DFT results

Calculations on NbNa₃O₄ (space group I-43m) (window: 700 1400) with DFT (r2SCAN) yield a frequency of the most intense Raman mode in the 700–1400 cm⁻¹ range of 784 1/cm, an absolute Raman efficiency of the dominant line in the 700–1400 cm⁻¹ window of 119.9 10⁻⁹ per cm and steradian, a Raman efficiency summed over all non-longitudinal modes between 700 and 1400 cm⁻¹ of 136.0 10⁻⁹ per cm and steradian, an integrated intensity of the strongest Raman peak between 700 and 1400 cm⁻¹ relative to the whole spectrum of 24 % and a highest zone-centre vibrational wavenumber excluding the longitudinal-optical (LO) shift of 784 1/cm.
With DFT (r2SCAN), we obtain for KCO₃ (space group P-1) (remark: with a line 82% as strong at 718 cm⁻¹) a frequency of the most intense Raman mode in the 700–1400 cm⁻¹ range of 823 1/cm.
With r2SCAN+rVV10, we obtain for PbSeO4 (space group P21/c) (window: 700 1400) a frequency of the most intense Raman mode in the 700–1400 cm⁻¹ range of 845 1/cm, an absolute Raman efficiency of the dominant line in the 700–1400 cm⁻¹ window of 507.8 10⁻⁹ per cm and steradian, a Raman efficiency summed over all non-longitudinal modes between 700 and 1400 cm⁻¹ of 904.0 10⁻⁹ per cm and steradian, an integrated intensity of the strongest Raman peak between 700 and 1400 cm⁻¹ relative to the whole spectrum of 34 % and a highest zone-centre vibrational wavenumber excluding the longitudinal-optical (LO) shift of 873 1/cm.
Calculations on Mo₂ZnMgO₈ (space group C2/m) (window: 700 1400) with DFT (r2SCAN) yield a frequency of the most intense Raman mode in the 700–1400 cm⁻¹ range of 963 1/cm, an absolute Raman efficiency of the dominant line in the 700–1400 cm⁻¹ window of 165.3 10⁻⁹ per cm and steradian, a Raman efficiency summed over all non-longitudinal modes between 700 and 1400 cm⁻¹ of 452.9 10⁻⁹ per cm and steradian, an integrated intensity of the strongest Raman peak between 700 and 1400 cm⁻¹ relative to the whole spectrum of 20 % and a highest zone-centre vibrational wavenumber excluding the longitudinal-optical (LO) shift of 987 1/cm.
With DFT (PBEsol), we obtain for TaAlO₄ (space group P2/c) (window: 700 1400) a frequency of the most intense Raman mode in the 700–1400 cm⁻¹ range of 842 1/cm, an absolute Raman efficiency of the dominant line in the 700–1400 cm⁻¹ window of 247.5 10⁻⁹ per cm and steradian, a Raman efficiency summed over all non-longitudinal modes between 700 and 1400 cm⁻¹ of 249.7 10⁻⁹ per cm and steradian, an integrated intensity of the strongest Raman peak between 700 and 1400 cm⁻¹ relative to the total above 50 cm⁻¹ (LO modes excluded) of 30 % and a highest zone-centre vibrational wavenumber excluding the longitudinal-optical (LO) shift of 842 1/cm.
Calculations on NaYGeO4 (space group Pnma) (window: 700 1400) with DFT (r2SCAN) yield a frequency of the most intense Raman mode in the 700–1400 cm⁻¹ range of 784 1/cm, an absolute Raman efficiency of the dominant line in the 700–1400 cm⁻¹ window of 73.5 10⁻⁹ per cm and steradian, a Raman efficiency summed over all non-longitudinal modes between 700 and 1400 cm⁻¹ of 132.8 10⁻⁹ per cm and steradian, an integrated intensity of the strongest Raman peak between 700 and 1400 cm⁻¹ relative to the whole spectrum of 28 % and a highest zone-centre vibrational wavenumber excluding the longitudinal-optical (LO) shift of 839 1/cm.
With DFT (r2SCAN), we obtain for N₁₀H₄B₁₂F₁₀ (space group P1) (window: 700 1400) a frequency of the most intense Raman mode in the 700–1400 cm⁻¹ range of 1371 1/cm, an absolute Raman efficiency of the dominant line in the 700–1400 cm⁻¹ window of 49.2 10⁻⁹ per cm and steradian, a Raman efficiency summed over all non-longitudinal modes between 700 and 1400 cm⁻¹ of 109.5 10⁻⁹ per cm and steradian, an integrated intensity of the strongest Raman peak between 700 and 1400 cm⁻¹ relative to the whole spectrum of 30 % and a highest zone-centre vibrational wavenumber excluding the longitudinal-optical (LO) shift of 3498 1/cm.